DFT results

Ga2O6SnZn [#164] by rVV10 (remark: without LO-TO splitting) => top optical phonon 712 cm⁻¹